{"compound": "the gas-phase abstraction Sn(CH3)4 + CH3 → Sn(CH2)(CH3)3 + CH4", "method": "PBE0-D3(BJ)//ωB97X-D3(BJ)", "remark": "the same calculation in ωB97M-V missed its lab check on activation energies", "298 K activation enthalpy for the doublet channel measured from the separated-reactant asymptote [kJ/mol]": 38.7}
{"compound": "vitreous GeS2", "system": "reaction S-S + CH3OH → S-OCH3 + H-S of one molecule with one S-S bond, mean over 3 typical bonds", "method": "PBE0-D3(BJ) on r2SCAN+rVV10 geometries", "remark": "barely checked against measurements; a learned potential made the glass; probably about 0.2 eV too low, to judge by coupled cluster on molecules", "energy of the transition state with respect to the separated reactants (free molecule and glass) [eV]": 2.80, "E_act with respect to the molecule's most favorable state next to the bond [eV]": 3.15}